Simulation summary

optB88-vdW run on AlIn3N2Sb2 (space group No. 8) finished: electronic DOS in a window of about ±0.2 eV centered on the Fermi energy = 0.360 states/eV per atom